First-principles data

| formula | symmetry | case | method | remark | result |
|---|---|---|---|---|---|
| orthorhombic AgTaS3 | Cmcm, no. 63 | substitutional N on the S site, site 8f at 0 0.33 0.57, in the growth that favours it most | r²SCAN with HSE06 band edges | - | formation energy in the +1 charge state with the Fermi level at the valence band maximum 2.10 eV; formation energy in the 0 charge state with the Fermi level at the valence band maximum 2.47 eV; formation energy in the -1 charge state with the Fermi level at the valence band maximum 3.23 eV |
| ScNbB4 | Immm | dilute Zn solute | r2SCAN | it replaces Sc | solution energy at the solubility limit 1.23 eV; volume change ΔV -1.9 Å³ per solute atom |
| Zr2InN MAX phase | - | (10-11)-oriented surface, half a plane of N termination above In | r2SCAN | - | outward relaxation of surface N atoms relative to the slab center -0.30 Å |
| Mg2Mo3O8 | P63mc | interstitial O, in the growth that favours it most | r²SCAN with HSE06 band edges | further charges may be stable | formation energy ΔEf with the Fermi level at the center of the bandgap 3.71 eV |
| triclinic Ca4TiN4 | P-1, no. 2 | (001)-oriented surface, Ca termination above CaN | r2SCAN | - | energy of filled surface states above the top of the valence band 0.11 eV; unoccupied surface-state position below the conduction band edge 0.92 eV; mean in-plane tensile surface stress -0.3 N/m |
| tetragonal ZrSiO4 | I41/amd, no. 141 | substitutional F on the O site paired with a Si vacancy | PBE0 | F_O–v_Si can rearrange into a lower defect; v_Si can rearrange into a lower defect | pairing energy for F(O)^{•} + V(Si)′′′′ ⇌ (F(O)–V(Si))′′′ (energy cost of separating the pair) 3.28 eV |
| Ti4GeSi7 | I212121 | (011) surface, ending in TiSi2 over TiSi2 and TiGeSi | r2SCAN | - | workfunction 4.14 eV |
| monoclinic AgSiF5 | C2/c, no. 15 | (11-1)-oriented surface, Ag termination above F, from the bulk band edges | r2SCAN | - | VBM depth below vacuum 6.70 eV |
| tetragonal Pd3Pt2Ag | P4/mmm, no. 123 | (101)-oriented surface, Pd (out of PdPt) termination above Pt (out of PdPt) and PdAg | r2SCAN | - | mean in-plane tensile surface stress 1.9 N/m |
| cubic Sc2Co21B6 | Fm-3m, no. 225 | Si as a dilute alloying solute | r2SCAN | it replaces Sc | solution energy at the solubility limit -0.12 eV; volume change ΔV -8.5 Å³ per solute atom |
| rhombohedral YOF | R-3m, no. 166 | substitutional Mg on the Y site | r²SCAN with HSE06 band edges | - | 0–0 transition energy for electron capture starting from charge state 0 5.40 eV; lattice relaxation energy for electron capture by the 0 charge state 1.86 eV; mean phonon energy Eph for capture of an electron by the 0 charge state 49 meV; lower bound on the Huang–Rhys factor S for electron capture in charge state 0 38.4; classical ΔEb for nonradiative electron capture at charge 0 1.68 eV; vertical emission energy for radiative electron capture by the 0 state 3.54 eV |
| orthorhombic Cs2ZnBr4 | Pnma, no. 62 | (100)-oriented surface, Br termination above Cs, from the bulk band edges | r²SCAN+rVV10 | - | VBM depth below vacuum 6.09 eV |
| monoclinic ZrO2 | P21/c, no. 14 | substitutional Al on the Zr site paired with substitutional Ge on the Zr site | r2SCAN | - | pairing energy for Al(Zr)^{×} + Ge(Zr)^{×} ⇌ (Al(Zr)–Ge(Zr))^{×} (energy cost of separating the pair) 0.38 eV; pairing energy for Al(Zr)′ + Ge(Zr)^{×} ⇌ (Al(Zr)–Ge(Zr))′ (energy cost of separating the pair) 0.25 eV; pairing energy for Al(Zr)′ + Ge(Zr)′′ ⇌ (Al(Zr)–Ge(Zr))′′′ (energy cost of separating the pair) 0.05 eV |
| RbSmO2 | R-3m | Cl on O's site | HSE06 | further charges may be stable; 4f levels left out | donor level (+/0) above Ev 4.90 eV; donor level (+/0) below Ec 0.03 eV |
| AgNO3 | R3c | C on O's site | r²SCAN with HSE06 band edges | - | zero-phonon line (ZPL) for hole capture at q = -1 2.35 eV; reorganization energy for hole capture by the q = -1 defect 0.56 eV; mean phonon energy ħω for hole capture at q = -1 60 meV; classical barrier for nonradiative hole capture in charge state -1 1.44 eV; emission maximum assuming radiative hole capture by a center of charge -1 1.79 eV; emission FWHM at 300 K for hole capture in charge state -1 0.47 eV |
| orthorhombic CdBe2Se3 | Fdd2, no. 43 | Se vacancy, site 16b at 0.0 0.26 0.14, in the growth that favours it most | r²SCAN with HSE06 band edges | further charges may be stable | formation energy ΔEf with the Fermi level at the center of the bandgap 2.02 eV |